First-principles data

CaMnF₆(100) surface (space group No. 12), 11.7 Å slab / HSE06 / electron affinity (EA): 5.5 eV
SnGeSTe (space group No. 6), two-dimensional crystal, 2-layer slab / HISS (remark: doubtful) / electron affinity (EA): 4.7 eV